First-principles data

Within rVV10, a sheet of HfS2 (R-3m) (4 layers) is found to have a directionally averaged hole effective mass (harmonic mean) of 2.075 m_0.